r²SCAN + Landauer transport gives S interstitial at the asymmetric Σ75 (3 -4 0)/(2 -11 10) grain boundary in bcc Mo (52.2°) (site ranked 85 of 93 by stability with a machine-learned interatomic potential (1 = most stable), 0.67 solute atoms/nm²) (remark: this method missed its lab check on pure metals' clean boundaries; the solute changed the boundary's structure) a specific resistance added to the clean boundary's of 0.107 fΩ m², a specific resistance of 1.05 fΩ m², a mean electron reflection probability (incident from the (3 -4 0) grain) of 55.7 %, a mean electron reflection probability (incident from the (2 -11 10) grain) of 55.0 % and a Landauer conductance per area of 0.5262 ×10¹⁵ S/m².